First-principles data

## WPt2 (space group No. 71), Sn-for-Pt substitution (Sn_{Pt}), 1/18 substitution
r2SCAN+SOC results
energy of substitution: 1.96 eV

## Sc5Co2As (space group Fmmm), Ge substituting for As, 1 in 4
PBEsol results
energy of substitution: 0.85 eV

## CdZn3Te4 (space group No. 115), Bi-for-Te substitution (Bi_{Te}) (next to 2 Cd and 2 Zn), 1/16 substitution
HSE06 results
remark: doubtful
energy of substitution: 2.14 eV

## ZrZn3 (space group No. 221), W-for-Zr substitution (W_{Zr}), 1/8 substitution
PBEsol results
energy of substitution: 1.35 eV

## Hf3Rh2In3 (space group No. 189), Ir-for-Rh substitution (Ir_{Rh}), 1/6 substitution
HSE06 results
energy of substitution: -0.09 eV

## Hf2Ir2Co2InGa (space group No. 115), Pb-for-In substitution (Pb_{In}), 1/4 substitution
PBEsol results
energy of substitution: 1.29 eV

## InSb-IV (space group Cmcm), Ge substituting for Sb (6-fold site), 1 in 12
HSE06 results
remark: doubtful
energy of substitution: 0.71 eV

## NbPt2 (space group Immm), Cd substituting for Nb, 1 in 9
HSE06 results
energy of substitution: 2.49 eV

## VRh (space group No. 123), Ni-for-Rh substitution (Ni_{Rh}), 1/16 substitution
HSE06 results
remark: doubtful: the cells may differ in a second way, such as a distortion that only some of them made, so their differences needn't come from the stated change
energy of substitution: 0.60 eV

## SrAl3Si (space group I4mm), Sb substituting for Si, 1 in 5
LDA results
remark: doubtful: it includes the strain energy of another functional's geometry
energy of substitution: 0.26 eV

## Heusler Co2MnGa (space group No. 225), Pd-for-Mn substitution (Pd_{Mn}), 1/8 substitution
r²SCAN results
energy of substitution: 0.97 eV

## h-W2N3, P-for-N substitution (P_{N}) (3-fold site), 1/24 substitution
SCAN+rVV10 results
remark: doubtful: it includes the strain energy of another functional's geometry
energy of substitution: -0.03 eV

## Ti5Se4 (space group No. 87), W-for-Ti substitution (W_{Ti}) (7-fold site), 1/15 substitution
HSE06 results
energy of substitution: 1.82 eV

## MgAu5Bi (space group No. 123), Li-for-Au substitution (Li_{Au}) (12-fold site), 1/20 substitution
PET-OMat-S (machine-learned potential) results
energy of substitution: -0.77 eV

## MoAl5 (space group No. 182), Ru-for-Al substitution (Ru_{Al}) (site 2 of 3), 1/40 substitution
r2SCAN+SOC results
energy of substitution: 0.23 eV

## Y2Pt9Sb (space group No. 123), As-for-Sb substitution (As_{Sb}), 1/4 substitution
SevenNet-0 (machine-learned potential) results
remark: doubtful
energy of substitution: 0.32 eV